GGA-PBEsol run on Sc3RuPt2 (P4/mmm) finished: single-crystal elastic constant C33 = 250.0 GPa, single-crystal elastic constant C44 = 60.16 GPa, Hill-averaged Poisson ratio = 0.335, isotropic aggregate VP = 4.774 km/s, polycrystalline shear wave velocity = 2.380 km/s, ΘD (elastic) = 310.8 K
GGA-PBEsol run on MgCdZn2S4 (I-42m, No. 121) finished: single-crystal elastic constant C33 = 93.03 GPa, single-crystal elastic constant C44 = 33.08 GPa, maximum zone-centre phonon frequency ω_max of the modelled cell = 371.2 cm-1, Hill-averaged Poisson ratio = 0.342, isotropic aggregate VP = 5.112 km/s, polycrystalline shear wave velocity = 2.504 km/s